Simulation summary

ωB97M(2) with measured sublimation enthalpies predicts that the reaction Ru(MeCp)2(g) + 32/3 H2(g) → Ru(s) + 19/6 C2H4(g) + 17/3 CH4(g) (remark: the same calculation in ωB97M-V missed its lab check) has a ΔH_298K for the reaction of -4.05 eV. ωB97M-V with measured sublimation enthalpies gives the reaction MoHCp(CO)3(g) + 5 NH3(g) → Mo(s) + 5 HCN(g) + 3 CO(g) + 8 H2(g) (remark: this method missed its lab check) a ΔH_298K for the reaction of 9.52 eV. ωB97M(2) with measured sublimation enthalpies predicts that the reaction Rh(EtCp)(cod)(g) + 39/2 HCHO(g) → Rh(s) + 39/2 CO(g) + 15 CH4(g) (cod: 1,5-cyclooctadiene) (remark: the same calculation in ωB97M-V missed its lab check) has a ΔH_298K for the reaction of -13.48 eV.